According to GGA-PBEsol, the band of the antisymmetric deformation of CH3 bonded to C (2 modes per cell) at the reacting site after the step Si-H* + Si(nPr)Cl3 → Si-Si(nPr)Cl2* + HCl on Si(100)-(2×1)-H phase with all dimers doubly occupied as H–Si–Si–H (supercell cross-section 1.2 nm²) (remark: not checked against measurements; the product may have lower forms) has a per-cell infrared absorption intensity for light polarized normal to the surface of 6.1 km/mol.
According to GGA-PBEsol, the band of the skeletal bend at N bonded to two C and Hf (mixed with the Hf-N stretch of N bonded to two C and Hf; rock of CH3 bonded to N; one mode per cell) at the reacting site after the step O-H* + HfCp(NMe2)3 → O-Hf(C5H5)(NMe2)2* + HNMe2 on hydroxylated (101) face of α-cristobalite SiO2 with 4.9 OH nm⁻² present as single silanols (supercell cross-section 1.6 nm²) (remark: not checked against measurements; the product may have lower forms) has a per-cell infrared absorption intensity for light polarized normal to the surface of 0.3 km/mol.